First-principles data

| crystal | space group | system | method | remark | axial ⁹¹Zr hyperfine coupling b (A∥ = a + 2b) [MHz] |
|---|---|---|---|---|---|
| monoclinic ZrO2 | #14 | chromium substitutional on zirconium, charge -1, spin 3/2, about C1 symmetry, nucleus: Zr with 7 O at 2.05 to 2.31 Å, 3.3 Å from the atom with the most spin | DD-PBE0 on HSE06 geometries | hardly checked against measurements for such a metal; the isotropic part lacks core polarization | -0.33 |